free-standing (001) slab of polar orthorhombic (Pca21) ZrO<sub>2</sub> with 6 cation layers, c polar, 53 Å² 1×2 cell, 2 × (OH⁻ on the P+ surface, H⁺ on the P− surface), 2 Lu replacing Zr in the outermost cation layer at P−, 1 oxygen vacancy per cell by PBEsol on r2SCAN+rVV10 geometries (remark: not checked against measurements) → Lu doping energy relative to bixbyite Lu<sub>2</sub>O<sub>3</sub> as reactant and monoclinic ZrO<sub>2</sub> as product -0.194 eV per Lu